First-principles data

[PBE] copper (Cu), substitutional Fe (Fe_Cu), substituted fraction x = 1/27: spin polarization around the Fermi energy = -28.30 %, total magnetic moment per cell = 3.118 μ_B, largest on-site spin moment = 2.645 μ_B
[PBE] Ta₂TiC₃(101̄0) (P3̄m1), thickness t = 5.4 Å (remark: doubtful: it includes the strain energy of another functional's geometry): surface energy = 3.8 J m⁻²
[WC] MgHgZn₂O₄(112̄0) (P3m1), thickness t = 5.0 Å: ionization potential = 5.2 eV
[WC] Au2ZnCd (P2/m): mean density of states in a window of roughly ±0.4 eV centred on EF = 0.295 states/eV per atom
[AM05] Ni3SnPbS2 (R-3m): ΔE_mix vs. R3̄m Ni₃Pb₂S₂ and R3̄m Ni₃Sn₂S₂ = 6.540 meV/atom
[PBEsol] CdAs, (010) film, about 8 Å thick, with Sb for the outermost As: nearest-neighbor distance averaged over all atoms = 2.624 angstrom, vertical distance between the top and bottom atoms = 5.929 angstrom, nearest-neighbour distance from a substitution site to the rest of the slab = 2.675 angstrom
[PBEsol] aluminium niobate (AlNbO₄) (Pbcn), substitutional N impurity at the O site (N_O) (next to 1 Al and 2 Nb), substituted fraction x = 1/32: total magnetic moment per cell = 1 μ_B, largest on-site spin moment = 0.547 μ_B
[revPBE] R8 silicon (R3̄), substitutional Sb (Sb_Si) (site 2 of 2), substituted fraction x = 1/32 (remark: doubtful: it includes the strain energy of another functional's geometry): energy of substitution = 1.0 eV